With r2SCAN+rVV10//rev-vdW-DF2, we obtain for an adlayer of Cp on N-terminated ε-TaN(10-11) (surface cell area 1.96 nm²) (remark: not checked against measurements; a forced packing, past saturation) a mean formation energy per adsorbate (4.1 per nm², against CH4(g) and H2(g)) of 5.13 eV.
Calculations on a Zn atom (bonded to 4 O; 3.65 Å from the defect) at interstitial H (charge +1; as a hydroxyl; nearest metals Zn at 2.5 Å, Zn at 2.5 Å, Zn at 2.5 Å, Zn at 2.6 Å and Zn at 2.7 Å) in amorphous In-Zn oxide (In:Zn = 1:3) with r²SCAN (remark: not checked against measurements; a learned potential made the glass; without the cell's charged background, about 0.2 eV higher per unit of positive charge; with the core hole its sign may differ) yield an initial-state Zn 1s binding-energy shift (relative to its element's mean in the defect-free film) of -0.09 eV and an initial-state Zn 1s binding-energy shift (relative to the same atom without the defect) of 0.05 eV.